DFT results

orthorhombic Ca2HfTi3Ir4 [C222, orthorhombic], using the Ca2HfZr3Ir4 cell parameters by r2SCAN → mean nearest-neighbour (NN) spacing 2.786 Å, average distance from the Ti site to its 4 nearest neighbors 2.642 Å
rhombohedral CrSiSe3 [R-3, rhombohedral] by r2SCAN+rVV10 → atomic volume 22.1 A^3/atom
AuSnSb [P213], +3% biaxial strain in the (001) plane by PBEsol → atomic volume 25.0 A^3/atom
cubic Ir7In [Fm-3m, cubic] by PBEsol+SOC (remark: doubtful) → D(E) averaged from about 0.2 eV below to about 0.2 eV above EF 0.908 states/eV per atom